| crystal | space group | functional | result |
|---|---|---|---|
| La2C | R-3m | r2SCAN+rVV10 | mean interband ε2 from 800 to 2500 nm 18 |
| HfZr3Pd12 | P4/mmm | r2SCAN | states at the Fermi level per eV per atom of its element (Hf 5d) 0.29; states at the Fermi level per eV per atom of its element (Zr 4d) 0.66; states at the Fermi level per eV per atom of its element (Pd 4d) 0.050 |